Compound; Symmetry; Method; Result
Zr₂CuNaF₁₁; P1̄, triclinic; r2SCAN; "nearest neighbours (Cu–F) 1.90 Å; nearest neighbours (Zr–F) 1.95 Å; nearest neighbours (Na–F) 2.20 Å"
UPm₂Sr₃P₆; C2/m, monoclinic; r2SCAN+rVV10; energy of formation -1.45 eV/atom